First-principles data

compound, symmetry, case, method, remark, result, observed
In8Se3, R-3m, -, rev-vdW-DF2, -, E_form -0.23 eV/atom, -
chalcopyrite ZnSnAs2, I-42d, "+2.4% uniaxial strain along [110], other dimensions held", hybrid DFT (HSE06), -, mean nearest-neighbour distance 2.528 angstrom; distance from zinc to the closest atom in its first coordination shell 2.496 angstrom; distance from zinc to the furthest atom in its first coordination sphere 2.518 angstrom, -
LaSeCl, Pmmn, -, rev-vdW-DF2, -, lowest zone-center optical phonon frequency (negative if imaginary) -35.45 cm⁻¹, -
W2IrPtNi2, P4mm, -, DFT (PBEsol), -, lowest zone-center optical phonon frequency (negative if imaginary) 74.36 cm⁻¹, -
Al5Sb3Se3, Pmm2, -, hybrid DFT (HSE06), -, theoretical smallest direct gap 1.443 eV; directionally averaged hole effective mass (harmonic mean) 0.282 m_e, -
Nb2MoWSe8, Pm, +1% biaxial strain in the (001) plane, r2SCAN+D3(BJ), -, average volume per atom 21.4 A^3/atom, -
CH3Cl, P2_1/c, -, TASK, "doubtful: the cells may differ in a second way, such as a distortion that only some of them made, so their differences needn't come from the stated change", directionally averaged hole effective mass (harmonic mean) 3.048 m_e, -
MoRuIrO6, P3m1, (0001) in-plane biaxial strain of -3.6%, DFT (LDA), -, theoretical energy gap 0.00 eV, -
Ag5PO4F2, Amm2, "ε_[100] = -1.5%, uniaxial", SOGGA, -, theoretical energy gap 0.00 eV, -
Sr2TeSeV4O16, C2/m, at 6 GPa, SevenNet-0 (machine-learned potential), -, average volume per atom 13.9 A^3/atom, -
CaAlNO, Pca21, -, DFT (PBEsol), -, average volume per atom 13.1 A^3/atom, -
NbC (niobium monocarbide), P-6m2, -, RPA@r2SCAN, -, E_form -0.21 eV/atom, NbC (Fm-3m): formation enthalpy -140.4 kJ/mol (298 K)